DFT results

monoclinic CoSb$_{2}$ [No. 14]; DFT (r2SCAN); theoretical density: 8.34 g/cm^3; formation energy with respect to competing phases: 36 meV per atom; E$_{coh}$ per atom: 3.36 eV per atom; density of states at the Fermi energy: 0.11 per eV per atom; vs measured: density 8.34 g/cm³ (300 K)
RbOH·H$_{2}$O [No. 36]; rev-vdW-DF2; theoretical density: 2.88 g/cm^3; formation energy with respect to competing phases: -47 meV per atom
NaCuTiS$_{3}$ [No. 62]; DFT (r2SCAN); theoretical density: 3.47 g/cm^3; formation energy with respect to competing phases: -22 meV per atom; E$_{coh}$ per atom: 4.33 eV per atom
AcN [Fm-3m]; r²SCAN+rVV10; theoretical density: 9.54 g/cm^3; formation energy with respect to competing phases: -165 meV per atom; E$_{coh}$ per atom: 5.67 eV per atom; density of states at the Fermi energy: 0.06 per eV per atom
AuPbSb [No. 194]; DFT (PBEsol); theoretical density: 11.06 g/cm^3; density of states at the Fermi energy: 0.177 per eV per atom
Sn$_{2}$(BF$_{4}$)F$_{3}$ [No. 15]; DFT (r2SCAN); theoretical density: 3.97 g/cm^3; formation energy with respect to competing phases: -10 meV per atom; E$_{coh}$ per atom: 4.59 eV per atom
Cs$_{3}$NaTiO$_{4}$ [No. 198]; DFT (r2SCAN); theoretical density: 4.04 g/cm^3; formation energy with respect to competing phases: 95 meV per atom; E$_{coh}$ per atom: 4.28 eV per atom
Rb$_{7}$Au$_{5}$O$_{2}$ [No. 71]; DFT (r2SCAN); theoretical density: 6.10 g/cm^3; formation energy with respect to competing phases: 4 meV per atom; E$_{coh}$ per atom: 2.67 eV per atom